Computed values

Formula	Method	Remark	Shortest Sn-Sn distance [Å]
the (321) twin boundary in β-Sn	DFT-r2SCAN	r2SCAN puts another bulk phase lower; the boundary is a wide layer	2.96